Calculated properties

## FeSi (P63/mmc), started as wurtzite
PBEsol results
formation energy per atom: 0.2 eV per atom
experimental value: FeSi (P213): formation enthalpy = -78.8 kJ/mol, or -0.408 eV/atom (298.15 K)

## pyrochlore lutetium dititanate
PBEsol results
formation energy per atom: -3.4 eV per atom